Computed values

- Ga₂SiS [I4̄2d, #122], uniaxial strain ε = +2% along [100]: r2SCAN (remark: without LO-TO splitting) highest Γ-point phonon frequency 408 cm⁻¹
- BiSb3S6 [Pm]: SCAN+rVV10 theoretical minimum direct band gap 0.682 eV
- CuAuAgIn intermetallic [P4₂/mmc, #131], lattice fixed to that of PdAuAgIn: PBEsol DOS within ~0.2 eV of EF 0.316 states/eV per atom
- GeSi4C [Cm]: r²SCAN+SOC DOS within ~0.4 eV of EF 0.099 states/eV per atom
- K6O2S [P-31m], at 6 GPa: rev-vdW-DF2 theoretical Eg 1.7 eV
- La₃Sr₂BaN₃O₃ [Cm, #8]: MACE-MPA-0+D3(BJ) (machine-learned potential) mean atomic volume 18 Å³/atom
- YZrO₂ (yttrium zirconium oxide) [P4/mmm, #123]: PBEsol (remark: without LO-TO splitting) highest Γ-point phonon frequency 442 cm⁻¹
- NiAs-type MgSe: r2SCAN unit-cell parameter a 3.846 angstrom, c 6.416 angstrom, ρ 4.173 g/cm³, nearest-neighbor distance averaged over all atoms 2.739 angstrom, mean bond length at the Se site for 6-fold coordination 2.739 angstrom; vs measured: MgSe (cubic): density = 4.2 g/cm³
- Pt₂TiSe₄Te₂ [P3̄m1, #164]: rVV10 (remark: without LO-TO splitting) highest Γ-point phonon frequency 248 cm⁻¹
- AlGaB₂N₄ [R3m, #160]: HSE06 theoretical Eg 4.0 eV
- VTaGe₄ (vanadium tantalum germanide) [C2/m, #12]: LDA (VWN) DOS within ~0.2 eV of EF 0.363 states/eV per atom
- La2Pt2Hg [Immm]: r2SCAN (remark: doubtful: it relaxed to a cell whose proportions differ from the given one's by over 8%; without LO-TO splitting) highest Γ-point phonon frequency 140 cm⁻¹